Mo atom inserted into amorphous SiBCN containing 8% H, q = +1, mean over supercells by r²SCAN (remark: the glass is a bond-switching model; an electronic state is unsure) -> Bader charge of Mo (at the transition state of migration) 1.09 e, net spin moment (at the transition state of migration) 2.3 μB, distance from Mo to its nearest atom (at the transition state of migration) 1.92 Å, strain energy of the glass (at the transition state of migration) 2.26 eV
elementary step CH3C(C)CH* + * → CH3CC* + CH* on Al-terminated RuAl(100) by RPBE//rev-vdW-DF2 (remark: not checked against measurements) -> reaction energy (each species adsorbed separately) 0.93 eV
Rh(cyclo[C(CH2)CHCHCHCH]) on the Rh(211) surface by rev-vdW-DF2 (remark: this method missed its lab check) -> formation energy (against Rh(s), CH4(g) and H2(g)) 4.37 eV
tetragonal (P42/nmc) HfO2 with Dy on 18.8% of the cation sites and compensating vacancies on 4.69% of the O sites, stress-free, one quasi-random Hf26Dy6O61 cell by r2SCAN+rVV10 (remark: the tetragonal cell is distorted, and is tetragonal only on average; nearer to cubic than to tetragonal) -> density 10.166 g/cm³, effective polar phonon frequency 246 cm-1
reaction Mo(CH2CHCH2)Cp(CO)2* → Mo(CH2CHCH)Cp(CO)2* + H* on Mo(110) by harmonic transition-state theory on optB88-vdW//rev-vdW-DF2 (remark: the same calculation in rev-vdW-DF2 missed its lab check on barriers; it probably has a faster way to split) -> log10 of the forward rate constant in s⁻¹ (200 °C) 6.9, log10 of the forward rate constant in s⁻¹ (300 °C) 8.1, log10 of the forward rate constant in s⁻¹ (400 °C) 9.0, log10 of the backward rate constant in s⁻¹ (300 °C, per site at unit coverages) -2.7, log10 of the reaction probability per collision from the gas (300 °C) 0.0
Zn(C2H5)* + H* → Zn* + C2H6* on the Co(0001) surface by harmonic transition-state theory on RPBE//rev-vdW-DF2 -> log10 of the forward rate constant in s⁻¹ (200 °C, per site at unit coverages) -5.2, log10 of the forward rate constant in s⁻¹ (300 °C, per site at unit coverages) -2.0, log10 of the forward rate constant in s⁻¹ (400 °C, per site at unit coverages) 0.2, log10 of the backward rate constant in s⁻¹ (300 °C, per site at unit coverages) -2.0
gaseous Ni(CO)3(N2), name: tricarbonyl(dinitrogen)nickel by PBE0-D3(BJ)//ωB97X-D3(BJ) (remark: not checked against measurements) -> adiabatic electron affinity (the anion is in loosely held pieces) 1.00 eV, anion vertical detachment energy (the anion is in loosely held pieces) 1.34 eV
(2×2)-O/Ru(0001) (0.25 ML, hcp hollow), C atom (bonded to 3 H and C) of intact adsorbed butanal, adsorbed at an areal density of 0.99/nm² by PBEsol ΔSCF on r2SCAN+rVV10 geometries (remark: not checked against measurements) -> core-level C 1s binding-energy shift (relative to C bonded to 3 H and C in gaseous butanal, after adding the adsorbate-free surface's work function) -1.00 eV
α-quartz SiO2(0001) with 9.7 F per nm², recoil ejection of O from the surface, 12.62 eV primary knock-on atom O, 1.87 Å deeper than the outermost atom, 2 O–Si bonds to the slab, directed along the normal toward vacuum, 1.44 nm² cell, 0 K, one simulation by r2SCAN molecular dynamics -> rise of the O (at 4.5 fs) 0.54 Å, rise of the O (at 9.67 fs) 1.06 Å, rise of the O (at 16.24 fs) 1.56 Å, rise of the O (at 25.05 fs) 2.07 Å, rise of the O (at 34.27 fs) 2.51 Å, rise of the O (at 48.98 fs) 3.03 Å
reaction CO2* → CO* + O* on Al/Ni-terminated NiAl(110) precovered with 4.3 CO per nm², cell cross-section 0.94 nm^2 by r2SCAN+rVV10//rev-vdW-DF2 (remark: the same calculation in rev-vdW-DF2 missed its lab check on clean surfaces' barriers; the saddle is mainly another motion than the bond's breaking) -> activation barrier from the adsorbed reactant 0.52 eV, reverse activation barrier from the separately adsorbed products 1.54 eV, energy of the transition state less that on the clean surface, both relative to the gas -0.24 eV
surface reaction AlH(N(CH3)2)(ads) → AlH(ads) + N(CH3)2(ads) on W(110) by harmonic transition-state theory on RPBE//rev-vdW-DF2 -> log10 of the forward rate constant in s⁻¹ (200 °C) 6.8, log10 of the forward rate constant in s⁻¹ (300 °C) 8.0, log10 of the forward rate constant in s⁻¹ (400 °C) 8.8, log10 of the backward rate constant in s⁻¹ (300 °C, per site at unit coverages) 7.6
a Si dangling bond (backed by two Si and one Ge) near the interface of HfO2/SiO2 on Si0.5Ge0.5(001) strained to Si, 0.6 Å into the Si0.5Ge0.5 from interface 4, the lower (001) face of Si0.5Ge0.5 against SiO2 by HSE (remark: one site in one model; one charge is only metastable; this method failed its lab check on Si and SiC) -> vertical level above valence band of Si0.5Ge0.5 (charge +1 to 0) 0.05 eV, relaxation energy after the vertical transition (charge +1 to 0) 0.42 eV, mass-weighted displacement ΔQ between the charge states (+1/0) 4.1 amu^½ Å
one Mg-for-Si substitution 0.4 Å deep in TaSi2(10-12) with Si termination by r2SCAN+rVV10 on rescaled rev-vdW-DF2 geometries (remark: the same calculation in rev-vdW-DF2 missed its lab check on pure metals) -> substitution energy (Mg taken from solid Mg, Si returned to solid Si) 0.50 eV, segregation energy (from the like site 4.2 Å deep, negative if this site is favored) -1.10 eV
SiOCN glass (H atomic fraction 11%, model stoichiometry Si40O40N18C10H14), one CO2 molecule, at the minimum-energy site of one simulation cell, centre 2.85 Å from the closest atom of the guest-free glass, closest contact O···H = 2.18 Å by r2SCAN on r2SCAN+rVV10 geometries (remark: not checked against measurements; the glass is a bond-switching model; for the intact gas, which may also react with the glass) -> solution energy (from the free gas, negative if bound) -0.22 eV
gaseous TiF(OH), name: fluoro(hydroxo)titanium by ωB97X-D3(BJ) -> Ti-F distance 1.825 Å, Ti-O distance 1.814 Å, F-Ti-O angle 152 degrees
amorphous Al2O3 with 7.2 OH/nm², functionalized by O-H* + MoOCl4 → O-MoOCl3* + HCl, reaction MoOCl3* + H2 → MoHOCl2* + HCl, supercell area 1.11 nm², p_gas = 10 Pa by transition-state theory on r2SCAN+rVV10 (remark: not checked against measurements; one patch of a glass that a learned potential made; the slab has a lower form) -> log10 of the rate constant of desorption of the gaseous product in s⁻¹ (250 °C) 12.2, log10 of the reaction probability per collision (250 °C) -12.2